Computed values

At the r2SCAN+rVV10 on rescaled r2SCAN geometries level, the V_Al–Ar complex in intermetallic Ru2Al3 [I4/mmm] (energetically most favorable Al site) (remark: not checked against measurements; the small cell strains the interstitial, raising its energy) shows a log10 of the vacancies per host atom needed to trap half of the Ar (100 °C) of -75.7, a log10 of the vacancies per host atom needed to trap half of the Ar (400 °C) of -42.4 and a log10 of the vacancies per host atom needed to trap half of the Ar (800 °C) of -26.9. According to r2SCAN on HSE06 geometries, a nearest-neighbor S(O)–In(Ga) pair in β-gallia (charge +1, spin 1/2, on the O site with 3 Ga at a mean 1.91 Å and the Ga site with 6 O at a mean 2.00 Å, about C1 symmetry, nucleus: Ga with 3 O at 1.81 to 1.83 Å and 1 S at 2.23 Å, 2.23 Å from the atom with the most spin) (remark: this charge is never the stable one) has a quadrupole coupling eQVzz/h of ⁶⁹Ga of 28.9 MHz and a net spin on the atom (in its Voronoi cell) of -0.001 electrons. At the HSE06 + one-dimensional multiphonon theory level, N(S) in cubic zinc(II) sulfide (net magnetization 1 μB (q = 0), 0 μB (q = -1)) (remark: one vibration describes it poorly; from an extrapolated curve; near or past the s-wave limit, so it only shows fast capture; such values missed their lab check badly, and real capture can be far faster) shows a direct multiphonon capture cross-section at 300 K (hole capture at charge -1) of 3.5e-13 cm², a direct multiphonon capture cross-section at 150 K (hole capture at charge -1) of 3.8e-13 cm², a direct multiphonon capture cross-section at 450 K (hole capture at charge -1) of 3e-13 cm², a direct multiphonon capture coefficient at 300 K (hole capture at charge -1) of 4e-06 cm³/s and an activation energy of the capture cross-section near 300 K (hole capture at charge -1) of -0.01 eV. According to HSE06 hybrid DFT, P(Si) in sinoite (disilicon dinitride oxide) (net magnetization 0 μB (q = -1), 1 μB (q = -2)) (remark: it has rearranged away from the named sites; one charge is never the lowest (negative U); other motions may carry the capture; from an extrapolated curve; such barriers missed their lab check, and real ones can be far lower) has a Marcus capture barrier (hole capture at charge -2) of 1.92 eV. At the LAK ΔSCF on r2SCAN geometries level, a Zn atom (with a share of the trapped electrons; neighbours O at 2.01, 2.07 and 2.09 Å; nearest metal Zn at 2.61 Å; 1.6 Å from the defect) at an O vacancy (charge 0; the missing O was bonded to 4 Zn; nearest metals Zn at 1.6 Å, Zn at 1.7 Å, Zn at 1.8 Å, Zn at 2.0 Å and Zn at 3.4 Å) in In-Zn-O in the amorphous phase (In:Zn at. ratio 1:5) (remark: not checked against measurements; a learned potential made the glass) shows a core-level Zn 2p binding-energy shift (relative to its element's mean in the defect-free film) of 0.21 eV. According to rev-vdW-DF2, H2 on Rh(100) (remark: this method missed its lab check; some starts fell apart, so it may be short-lived) has an adsorption energy (negative if bound) of -0.05 eV. According to r2SCAN ΔSCF on r2SCAN+rVV10 geometries, a surface Hf atom (bonded to 6 O, and to C of the adsorbate; 1.3 Å below the adsorbate-free surface's top heavy atom; one of 3 alike) beside intact adsorbed MgCp2 on bare m-HfO2(-111) surface (adsorbate coverage of 0.76 per nm²) (remark: its lab check passed, but had no case like this; partly dissociated, with a bond stretched by over 18%; its calibration, in a metal, may not carry over; less sure for a transition metal in a compound) has a core-level Hf 4f7/2 binding energy (from the vacuum level of the adsorbate-free surface, calibrated to one measured line) of 21.66 eV. At the ωB97X-D3(BJ) level, the product complex of the gas-phase ligand exchange MoO2Cl2 + Ga(CH3)3 → MoO2(CH3)Cl + Ga(CH3)2Cl (singlet) shows an entropy at 298 K and 1 bar relative to the separated reactants of -171.8 J/(mol K), a O-Ga distance (additional bond between the two reactants) of 2.05 Å, a O-Ga Mayer bond order (additional bond between the two reactants) of 0.38 and a total Hirshfeld charge on the first reactant's atoms of -0.12 e. According to B3LYP-D4/C-PCM, the intermediate in the aqueous cleavage of the Zn-O bond of Zn(OH)(H2O)2-OIn(OH)2(H2O) (a cluster model of an oxide of In, Ga, Zn or Sn, such as IGZO or ITO) by HF with H3O⁺ (3 further explicit waters, etchant at 1 mol/L, its parts already together, a path on which the metal first binds the new group; at this point: with the bond whole and a new group other than water on the metal) has an angle between the new bond and the bond to the leaving group of 92 degrees. At the r2SCAN ΔSCF on r2SCAN+rVV10 geometries level, a surface In atom (bonded to 5 O, and to O of the adsorbate; 0.9 Å below the adsorbate-free surface's top heavy atom) beside intact adsorbed iPrOH on clean bixbyite In2O3(111) surface (adsorbate coverage of 0.56 per nm²) (remark: its calibration, in a metal, may not carry over) shows a core-level In 3d5/2 binding energy (from the vacuum level of the adsorbate-free surface, calibrated to one measured line) of 449.31 eV. According to r2SCAN meta-GGA, an In atom (bonded to 7 O at 2.10 to 2.62 Å) in amorphous In-Ga-Zn oxide (In:Ga:Zn = 3:2:1) (defect-free, quenched sample 4) (remark: such values missed their lab check, which had only other elements; a learned potential made the glass) has a quadrupole coupling C_Q of ¹¹⁵In of -319 MHz and a field-gradient asymmetry η of 0.75. At the r2SCAN+rVV10 level, a ferroelectric Pca2_1 Hf0.5Zr0.5O2(001) film sandwiched between Ti-terminated TiN(111) electrodes under short-circuit conditions (8 cation planes thick, ordered alloy, rock-salt TiN strained to fit the film, abrupt single-domain model, polarization counted from cubic fluorite, with Nb in place of the metal of the electrode's first plane at its top interface, polarized toward the top interface, at the interface that the polarization points toward) (remark: not checked against measurements) shows an areal density of contacts from the film's Hf to the electrode's Nb of 15.1 per nm², a shortest length of contacts from the film's Hf to the electrode's Nb of 2.91 Å and a mean length of contacts from the film's Hf to the electrode's Nb of 3.39 Å. At the binary-encounter-Bethe (BEB) theory on G0W0 levels//ωB97X-D3(BJ) level, gaseous Zn(dmae)2 (name: bis(2-dimethylaminoethoxo)zinc) (remark: this method missed its lab check) shows a peak total electron-impact ionization cross section of 33.4 Å². According to r2SCAN+rVV10, the band of the Sb-H stretch of SbH2 bonded to Si (the lower in wavenumber of 2 such; one mode per cell) at the reacting site after the step SbH3(g) → SbH2* + H* (at the two atoms of one dimer (bare Si and bare Si)) on bare Si(001)-2×1 (A_cell = 2.4 nm²) (remark: not checked against measurements; the product may have lower forms) has an infrared intensity (per cell, field normal to the surface) of 2.2 km/mol. According to LAK ΔSCF on r2SCAN geometries, a Ga atom (neighbours O at 1.81, 1.87, 1.88 and 1.94 Å; nearest metal Ga at 2.89 Å; 2.6 Å from the defect) at an O vacancy (charge +2; the missing O was bonded to 2 In and 1 Ga; nearest metals Ga at 2.6 Å, In at 2.6 Å, In at 2.8 Å, In at 3.2 Å and In at 3.4 Å) in In-Ga-O in the amorphous phase (In:Ga at. ratio 2:1) (remark: not checked against measurements; a learned potential made the glass; includes a lasting rearrangement of the glass; without the cell's charged background, about 0.2 eV higher per unit of positive charge) has a core-level Ga 2p binding-energy shift (relative to its element's mean in the defect-free film) of 0.37 eV. At the r2SCAN meta-GGA level, iridium interstitial in amorphous MgAl2O4 (charge state +1, averaged over cells) (remark: a learned potential made the glass) shows a Bader charge of Ir (at the start of migration) of 0.15 e, a net spin moment (at the start of migration) of 0.0 μB, a distance from Ir to its nearest atom (at the start of migration) of 2.04 Å and a strain energy of the glass (at the start of migration) of 2.66 eV.